Calculated properties

Ni2AgCu2In in P3m1 by GGA-PBEsol → heat of formation 0.04 eV atom⁻¹
TiPdGe in P-6m2, No. 187 by OFR2 → heat of formation -0.64 eV atom⁻¹
TiNiCu4Al2 in Pmmm, No. 47 by optB86b-vdW (remark: doubtful: it includes the strain energy of another functional's geometry) → heat of formation -0.15 eV atom⁻¹
Ga3In2SbN3As3 in P31m, No. 157 by GGA-PBEsol → heat of formation -0.04 eV atom⁻¹